DFT results

CaS8Zr4 (space group #12) by r2SCAN meta-GGA => states at the Fermi level per eV per atom of its element (Ca 3d) 0.14, states at the Fermi level per eV per atom of its element (Zr 4d) 0.97, states at the Fermi level per eV per atom of its element (S 3p) 0.11